With optB86b-vdW, we obtain for the (100) surface plane of orthorhombic ZrNiSi₂ (Pmn2₁) (7.7-Å-thick slab) a density of states within about 0.2 eV of the Fermi level of 0.343 states/eV per atom.
Calculations on the (112̄0) surface plane of rhombohedral ScTaC₂ (R3̄m) (9.5-Å-thick slab) with r²SCAN+SOC yield a density of states within about 0.2 eV of the Fermi level of 0.219 states/eV per atom.
With PBE, we obtain for the (010) surface of TiTaAl4 (Amm2) (7.9 Å film) a density of states within about 0.2 eV of the Fermi level of 0.517 states/eV per atom.
With LDA, we obtain for a freestanding sheet of monoclinic TiSnS₄ (P2/m) (2-layer-thick film) (remark: doubtful) a density of states within about 0.2 eV of the Fermi level of 0.171 states/eV per atom.